Rh(PF3)3 adsorbed on Al/Rh-terminated RhAl(110); rev-vdW-DF2; shortest Rh–Al bond length between adsorbate and surface 2.53 Å; shortest bond from adsorbate Rh to surface Rh 3.00 Å; longest intra-adsorbate Rh-P bond length 2.24 Å; longest intra-adsorbate F-P bond length 1.59 Å